[ωB97X-D3(BJ)] gaseous Ru(vtms)(CO)4, name: tetracarbonyl(vinyltrimethylsilane)ruthenium: net Hirshfeld charge on the Ru atom = 0.24 e, Hirshfeld charge on the vinyltrimethylsilane ligand = -0.18 e, lowest CO ligand charge (Hirshfeld) = -0.06 e, most positive carbonyl ligand charge (Hirshfeld) = 0.03 e